In4AuCa in Pmma, #51 by r2SCAN → colour parameter L* 88, colour parameter a* -2, CIELAB yellow-blue coordinate b* -1, chroma (C*_ab) 2
Hf5Co2Pt in I4/mcm by r2SCAN → colour parameter L* 79, colour parameter a* 0.00, CIELAB yellow-blue coordinate b* 4, chroma (C*_ab) 4
Pd8Sb2S in C2/m, #12 by r2SCAN → colour parameter L* 75, colour parameter a* 1, CIELAB yellow-blue coordinate b* 3, chroma (C*_ab) 4
Au3CaGe in I4mm, #107 by r2SCAN → colour parameter L* 83, colour parameter a* -4, CIELAB yellow-blue coordinate b* 1, chroma (C*_ab) 5
Fe2LaC2 in Fddd, #70 by r2SCAN → colour parameter L* 76, colour parameter a* 0.00, CIELAB yellow-blue coordinate b* 3, chroma (C*_ab) 3
Zn2CaSr in Pmc2_1, #26 by r2SCAN → colour parameter L* 86, colour parameter a* -3, CIELAB yellow-blue coordinate b* 8, chroma (C*_ab) 8
Al3CuCa3 in C2/m, #12 by r2SCAN → colour parameter L* 83, colour parameter a* 0.00, CIELAB yellow-blue coordinate b* 6, chroma (C*_ab) 6
PtPd4Ti in Cmmm, #65 by r2SCAN → colour parameter L* 85, colour parameter a* 1, CIELAB yellow-blue coordinate b* -1, chroma (C*_ab) 2
Y4AsSe3 in I4/mmm, #139 by r2SCAN → colour parameter L* 50, colour parameter a* 45, CIELAB yellow-blue coordinate b* 12, chroma (C*_ab) 47
IrZrGe in Pnma, #62 by r2SCAN → colour parameter L* 75, colour parameter a* 2, CIELAB yellow-blue coordinate b* 3, chroma (C*_ab) 3
Al3Cu2Ba2 in C2/m, #12 by r2SCAN → colour parameter L* 77, colour parameter a* 0.00, CIELAB yellow-blue coordinate b* 0.00, chroma (C*_ab) 0.00
PtIrRuV in Pmmm, #47 by r2SCAN → colour parameter L* 87, colour parameter a* -1, CIELAB yellow-blue coordinate b* -1, chroma (C*_ab) 2
GaZnMgSc in F-43m, #216 by r2SCAN → colour parameter L* 77, colour parameter a* -3, CIELAB yellow-blue coordinate b* -6, chroma (C*_ab) 6
Ga7Ru2La3 in Cmmm, #65 by r2SCAN → colour parameter L* 75, colour parameter a* 1, CIELAB yellow-blue coordinate b* 0.00, chroma (C*_ab) 1
Heusler AlHfPd2 in Fm-3m, #225 by r2SCAN → colour parameter L* 66, colour parameter a* 12, CIELAB yellow-blue coordinate b* -2, chroma (C*_ab) 12
Sn2CuNi in Pmma, #51 by r2SCAN → colour parameter L* 82, colour parameter a* 2, CIELAB yellow-blue coordinate b* 1, chroma (C*_ab) 3
MgY7 in Fm-3m, #225 by r2SCAN → colour parameter L* 80, colour parameter a* 3, CIELAB yellow-blue coordinate b* 6, chroma (C*_ab) 7
CuRh4Ca2Sb3 in P-4m2, #115 by r2SCAN → colour parameter L* 77, colour parameter a* 0.00, CIELAB yellow-blue coordinate b* 2, chroma (C*_ab) 2
Sn4In4Sr3 in Immm, #71 by r2SCAN → colour parameter L* 81, colour parameter a* 3, CIELAB yellow-blue coordinate b* -1, chroma (C*_ab) 3
Mg2SrGe2 in I4/mmm, #139 by r2SCAN → colour parameter L* 76, colour parameter a* -2, CIELAB yellow-blue coordinate b* 3, chroma (C*_ab) 3
Sc2Ru3Si5 in Ibam by r2SCAN → colour parameter L* 73, colour parameter a* 0.00, CIELAB yellow-blue coordinate b* -2, chroma (C*_ab) 2
CdZr in P4/nmm, #129 by r2SCAN → colour parameter L* 80, colour parameter a* -4, CIELAB yellow-blue coordinate b* 3, chroma (C*_ab) 5
Ni2YBaP2 in P-3m1, #164 by r2SCAN → colour parameter L* 69, colour parameter a* 11, CIELAB yellow-blue coordinate b* 11, chroma (C*_ab) 15
Sn4Cu3PtCa2 in P-4m2, #115 by r2SCAN → colour parameter L* 78, colour parameter a* 11, CIELAB yellow-blue coordinate b* 8, chroma (C*_ab) 14